First-principles data

Compound, Case, Method, Remark, ¹⁷O quadrupolar coupling constant C_Q [MHz]
low-density non-crystalline InGaZnO4 (mass density 5.53 g/cm³), "O atom (bonded to 1 In, 2 Ga and 1 Zn at 1.84 to 2.27 Å), non-defective cell, melt-quench realization 1", HSE06 on r2SCAN geometries, such values missed their lab check; a learned potential made the glass, -3.11